{"compound": "MgZn3S4", "space_group": "P-43m", "system": "As substituting for S, 1 in 16", "method": "DFT (PBEsol)", "total magnetization of the cell [μB]": 0.997, "largest single-site spin moment (m_max) [μB]": 0.281}
{"compound": "NiSn3", "space_group": "P6_3/m", "method": "HSE06 hybrid DFT", "electronic density of states near the Fermi level (within about 0.2 eV) [states/eV per atom]": 0.307}
{"compound": "RbCa2Cl5", "space_group": "Immm", "system": "(100) surface plane, film 4.2 angstroms in thickness", "method": "BLYP+D3(BJ)", "conduction band minimum below the vacuum level [eV]": 1.07}
{"compound": "Sc2BiSbS4", "space_group": "C2", "method": "DFT (PBEsol)", "ρ [g/cm^3]": 4.863, "mean distance to the closest neighbouring atom [Å]": 2.571, "a-axis lattice constant [Å]": 16.68, "b-axis lattice constant [Å]": 3.610, "cell length c [Å]": 6.272, "β angle of the conventional unit cell [°]": 97.09}